DFT results

We ran a collision-limit estimate on CCSD(T)//PBE0-D3(BJ) on the gas-phase reaction In(NMe2)2 → In(NMe2) + NMe2 (remark: not checked against measurements; the program warned about an electronic state; at the collision or kT/h limit) and found that its log10 of an upper bound on the high-pressure rate constant in s⁻¹ (300 °C) is 13.1 and its log10 of an upper bound on the high-pressure rate constant in s⁻¹ (400 °C) is 13.1.
We ran LAK on r2SCAN geometries on an O atom (bonded to 3 In and 1 Ga; to 2 In and 1 Ga without the defect; 2.34 Å from the defect) at an O vacancy holding two H (charge +2; as one H on metal and a hydroxyl; the missing O was bonded to 1 In and 3 Zn; nearest metals Zn at 1.7 Å, Zn at 2.2 Å, Zn at 2.2 Å, In at 2.5 Å and Zn at 3.0 Å) in amorphous In-Ga-Zn-O (In:Ga:Zn = 2:1:3) (remark: such values missed their lab check; a learned potential made the glass) and found that its quadrupole coupling C_Q of ¹⁷O is 2.59 MHz.
We ran DFT-PBEsol on Ir [Fm-3m] (under a constant hydrostatic pressure of 4 GPa, in tension along [111], other stresses relaxed, stress and strain counted from the hydrostatic state) (remark: not checked against measurements; in r2SCAN an instability sets in before the peak) and found that its ideal tensile strength (first peak of the true stress) is 55.3 GPa and its engineering tensile strain at the peak stress is 17.5 %.
When a single H dopant replacing a host atom 4.3 Å under the Rh(111) surface (H sits at the side of the vacancy, whose formation is included) is calculated with rev-vdW-DF2 (remark: this method missed its lab check on pure metals), the substitution energy (H taken from gaseous ½ H2, Rh returned to solid Rh) is 1.96 eV.
When a surface Al atom (bonded to 6 Ni and 2 Al, and to N of the adsorbate; 0.2 Å above the adsorbate-free surface's top heavy atom) beside intact adsorbed pyridine on clean (110) surface of NiAl (coverage 1.08 × 10¹⁴ cm⁻²) is calculated with RPBE ΔSCF on r2SCAN+rVV10 geometries (remark: its lab check passed, but had no case like this), the core-level Al 2p3/2 binding-energy shift (relative to the substrate's own line) is 0.31 eV.
We ran hybrid DFT (HSE06) on interstitial H next to a B-site vacancy (Hᵢ–V(B)) in hexagonal boron nitride (at the measured lattice, charge -1, spin 1/2, about C2v symmetry, nucleus: N with 3 B at 1.44 to 1.48 Å, 2.46 Å from the atom with the most spin, mean of 2 alike) and found that its principal ¹⁴N hyperfine value (smallest in size) is 6.60 MHz, its principal ¹⁴N hyperfine value (middle in size) is 6.62 MHz, its principal ¹⁴N hyperfine value (largest in size) is 10.9 MHz and its core-polarization part of the isotropic ¹⁴N hyperfine coupling is -1.20 MHz.
When a free pair of neutral germanium and rubidium atoms (lowest electronic state found, relative to the separated-atom limit) is calculated with scalar-relativistic MP2 (remark: not checked against measurements), the interaction energy (2.6 Å apart) is -0.786 eV.
When the gas-phase dissociative ionization e⁻ + SiF(OH) → Si(OH)⁺ + F + 2 e⁻ is calculated with PBE0-D3(BJ)//ωB97X-D3(BJ) (remark: not checked against measurements), the thermochemical threshold energy at 0 K is 13.09 eV.
We ran r2SCAN+rVV10 on the reaction Cu(CO)2* + 2 Cl* → Cu vacancy + CuCl2(CO)2(g) at a top Cu atom (originally bonded to 4 Cl) on (001) surface of CuCl₂ (1.67 nm^2 surface supercell) (remark: not checked against measurements; a lower magnetic state may exist; an electron also moves, which the equation doesn't show; its electronic state is in doubt) and found that its desorption energy of the etch product is 2.00 eV.
We ran r2SCAN+rVV10 on the polar o-phase of ZrO₂ (Pca2₁) ((111) film, biaxial strain ε = -1%, uniform switching, tetragonal pathway) and found that its mean travel of the anions relative to the cations is 0.593 Å and its effective charge of an anion over its travel is -1.97 e.
We ran HSE06 ΔSCF on r2SCAN+rVV10 geometries on a Sn atom (in C4H12N2Sn; bonded to 2 N, and to 2 Cl of the surface) of reacted Sn(NMe2)4 (split into C4H12Cl2N2Sn (with Cl2 from the slab, with no bond to the surface) and 2 × C2H6N (on Si)) on Si(100)-(2×1), with one Cl on each dimer atom (coverage 0.85 per nm²) (remark: its lab check passed, but had no case like this; its calibration, in a metal, may not carry over; other products may be lower; less sure, as electrons probably drifted into a level that the hole pulls down) and found that its core-level Sn 3d5/2 binding energy (from the vacuum level of the adsorbate-free surface, calibrated to one measured line) is 492.36 eV.
We ran DFT (r2SCAN) on a N-site vacancy next to Ge substituting for Si (VN–GeSi) in β-silicon nitride (charge -1, on the N site with 3 Si at 1.73 to 1.74 Å, atom: N with 2 Si at 1.69 to 1.70 Å and 1 Ge at 1.89 Å, 1.9 Å from the defect) (remark: the vacancy's electrons may be shared out unevenly) and found that its Bader charge of N (ground state) is -2.13 e and its change in the Bader charge of N (from the perfect crystal) is 0.20 e.
When the surface reaction cyclo[C(CHCH₂)CHCHCHCH](ads) → cyclo[C(CHCH)CHCHCHCH](ads) + H(ads) on Co(0001) is calculated with harmonic transition-state theory on RPBE//rev-vdW-DF2, the log10 of the forward rate constant in s⁻¹ (200 °C) is 7.4, the log10 of the forward rate constant in s⁻¹ (300 °C) is 8.4, the log10 of the forward rate constant in s⁻¹ (400 °C) is 9.2 and the log10 of the backward rate constant in s⁻¹ (300 °C, per site at unit coverages) is 8.0.
We ran r2SCAN+rVV10//rev-vdW-DF2 on the reaction AlCl2F* → AlClF* + Cl* on Al-terminated Al3Ti(110) (remark: this method puts whole depositions too far uphill) and found that its reaction energy (each species adsorbed separately) is 0.32 eV.
We ran DFT (r2SCAN) on tetragonal P42/nmc ZrO₂ with Sr substituting 6.25% of the cation sites and charge-compensating vacancies on 3.12% of the O sites (-2% biaxial strain relative to the polar phase's (111) plane, lowest-energy orientation for this phase, one Zr₃₀Sr₂O₆₂ SQS cell) (remark: not checked against measurements; the tetragonal cell is distorted, and is tetragonal only on average) and found that its mean optical permittivity is 4.90.
We ran r2SCAN+rVV10 on Au ad-cluster of 2 atoms on Cu(100) (most stable flat-lying geometry) and found that its shortest Au-Au distance within the cluster is 2.76 Å, its shortest distance to a surface Cu atom is 2.52 Å, its net Bader charge on the cluster is -0.70 e, its net Hirshfeld spin moment on the cluster is 0.0 μB and its adhesion energy against the free cluster frozen in this shape (positive if bound) is 5.58 eV.